Calculations on TlMn2Se4 (P2/m) with r²SCAN yield a formation enthalpy of -0.66 eV/atom.
Calculations on Cs2ZnSnTe4 (I-42m) with HSE yield a formation enthalpy of -0.77 eV/atom.
With r2SCAN+rVV10, we obtain for CaTi2O5 (Pbam) a formation enthalpy of -3.46 eV/atom.
With r2SCAN+U, we obtain for K2NaCuF6 (Fm-3m) a formation enthalpy of -2.58 eV/atom.
With r²SCAN, we obtain for Sc5Mg4 (I4/mmm) a formation enthalpy of 0.01 eV/atom.
Calculations on Dion–Jacobson RbLaNb2O7 (Imma) with r2SCAN+rVV10 yield a formation enthalpy of -3.14 eV/atom.
With HSE, we obtain for CaSiAs2 (I-42d) a formation enthalpy of -0.64 eV/atom.
Calculations on La2Pd3Al2 (Cmcm) with r²SCAN yield a formation enthalpy of -0.88 eV/atom.
With r2SCAN+D4, we obtain for Tm4S3 (R-3m) a formation enthalpy of -1.91 eV/atom.
When CdSe (P63mc) is measured, the formation enthalpy is -0.7504 eV/atom. With HSE06+D3, we obtain for CdSe (cadmium(II) selenide) (P3221) a formation enthalpy of -0.63 eV/atom.
With r²SCAN, we obtain for TiCrIr2B2 (P-62m) a formation enthalpy of -0.66 eV/atom.
Calculations on Ga5P3Se3 (Cc) with r2SCAN+rVV10 yield a formation enthalpy of -0.59 eV/atom.